formula, symmetry, system, method, remark, surface energy σ [J m⁻²]
Ni2Ta3, "I4/mmm, #139", "(110) surface, 4.5 Å thick", EAM (force field), -, 1.92
Ni2V3, "I4/mmm, #139", "(101) surface, 9.9 Å thick", SCAN+rVV10, doubtful: it includes the strain energy of another functional's geometry, 3.37
Ag2ScY3, "P4/mmm, #123", "(110) surface, 10.0 Å thick", DFT-LDA, doubtful: it includes the strain energy of another functional's geometry, 1.12
Cu2Ti, "P63/mmc, #194", "(10-10) surface, 4.2 Å thick", EAM (force field), -, 1.68
SnSc5Te5, "C2/m, #12", "(100) surface, 12.2 Å thick", MACE-MPA-0 (machine-learned potential), -, 0.87
YHOS, "P21/m, #11", "(010) surface, 9.7 Å thick", optB86b-vdW, doubtful: it includes the strain energy of another functional's geometry, 0.93
CaRuBN, P4/nmm, "(100) surface, 3.6 Å film", PET-OMAD-S (machine-learned potential), -, 1.67
Rh3Ti2, "I4/mmm, #139", "(001) surface, 22.4 Å thick", DFT-LDA, doubtful: it includes the strain energy of another functional's geometry, 1.98
Sn3Pt2MgSr2, "Cm, #8", "(010) surface, 6.6 Å thick", DFT (PBEsol), -, 0.99
ZnTiO3 (zinc metatitanate), "P-1, #2", "(100) surface, 9.9 Å thick", DFT (PBEsol), -, 0.47
Zr4N3, "I4/mmm, #139", "(100) surface, 4.5 Å thick", HSEsol, doubtful: it includes the strain energy of another functional's geometry, 1.75
NiPdSb, "F-43m, #216", "(110) surface, 4.1 Å thick", r2SCAN meta-GGA, -, 1.18
Al4GaCo5, "P4/mmm, #123", "(110) surface, 8.0 Å thick", vdW-DF3-opt2, doubtful: it includes the strain energy of another functional's geometry, 2.27
Ca3Mg2In3, Immm, "(010) surface, 12.3 Å film", HSE12s, doubtful: it includes the strain energy of another functional's geometry, 0.61
Ru2SrO6, "P-31m, #162", "(10-11) surface, 6.8 Å thick", HSEsol, doubtful: it includes the strain energy of another functional's geometry, 0.36
YNi4Ga2Al, R-3m, "(11-20) surface, 8.0 Å film", HSE06 hybrid DFT, doubtful: it includes the strain energy of another functional's geometry, 1.61
Ge9C, "Cm, #8", "(010) surface, 7.7 Å thick", DFT (PBEsol), -, 0.94
chalcopyrite BeGeN2, -, "(110) surface, 8.9 Å thick", HSE06 hybrid DFT, -, 2.28
TaPt2, I4/mmm, "(110) surface, 11.9 Å film", r2SCAN meta-GGA, -, 1.93
Zn3NiZr4, "P4/mmm, #123", "(110) surface, 6.9 Å thick", HISS, doubtful: it includes the strain energy of another functional's geometry, 1.83
AlCu4WTi2, "P21/m, #11", "(010) surface, 5.0 Å thick", HSE06 hybrid DFT, doubtful: it includes the strain energy of another functional's geometry, 1.95
Ni4CaSi2, "I4/mcm, #140", "(101) surface, 12.7 Å thick", r2SCAN meta-GGA, -, 1.71
Ga3RhIr2Zr3, "P-62m, #189", "(10-10) surface, 6.2 Å thick", r2SCAN meta-GGA, -, 2.23
CsIF, "I4/mmm, #139", "(110) surface, 6.2 Å thick", SevenNet-l3i5+D3(BJ) (machine-learned potential), -, 0.14
Mg3BN3 (magnesium boronitride), "P4/mmm, #123", "(110) surface, 10.9 Å thick", PET-OMat-S (machine-learned potential), -, 0.67
MoAs2 (molybdenum diarsenide), "Cmc21, #36", "(100) surface, 9.7 Å thick", r2SCAN meta-GGA, -, 1.90
GaNi3Pt4, "I4/mmm, #139", "(100) surface, 7.7 Å thick", DFT (PBEsol), -, 2.25
InAg2Au, "I4/mmm, #139", "(100) surface, 4.1 Å thick", TM, doubtful: it includes the strain energy of another functional's geometry, 1.16
Co4WTi5, "P4/mmm, #123", "(101) surface, 11.8 Å thick", EAM (force field), -, 1.99
Sn4Au5Cu, "I4, #79", "(110) surface, 5.9 Å thick", PET-MAD-S 1.6 (machine-learned potential), -, 0.54
CuBaSi, "P4/nmm, #129", "(100) surface, 8.3 Å thick", HSE06 hybrid DFT, doubtful: it includes the strain energy of another functional's geometry, 0.68
Au3RhHf2, "P4mm, #99", "(110) surface, 9.8 Å thick", HISS, doubtful: it includes the strain energy of another functional's geometry, 1.53